Simulation summary

At the ωB97M(2) with measured sublimation enthalpies and rev-vdW-DF2's formation energy of the solid level, the reaction 1/2 [NiCl2]2(g) + 5 SiH2Cl2(g) → NiSi(s) + 4 SiHCl3(g) + 3 H2(g) (remark: the same calculation in ωB97M-V missed its lab check) shows a reaction enthalpy at 298 K of -3.30 eV.

According to ωB97M(2) with measured sublimation enthalpies, CoH(PF3)4(g) + 1/4 HCHO(g) → Co(s) + 4 PF3(g) + 1/4 CH4(g) + 1/4 H2O(g) (remark: the same calculation in ωB97M-V missed its lab check) has a reaction enthalpy at 298 K of 3.52 eV.

According to ωB97M-V with measured sublimation enthalpies, Ni(CH2CHCH2)2 (g) + 12 H2O (g) = Ni (s) + 6 CO2 (g) + 17 H2 (g) (remark: this method missed its lab check) has a reaction enthalpy at 298 K of 3.37 eV.

According to ωB97M-V with measured sublimation enthalpies and rev-vdW-DF2's formation energy of the solid, the reaction Ni(EtCp)2(g) + Al(CH3)3(g) + 1/2 H2(g) → NiAl(s) + 2 cyclo[C(CHCH3)CHCHCHCH](g) + 3 CH4(g) (remark: this method missed its lab check) has a reaction enthalpy at 298 K of -1.40 eV.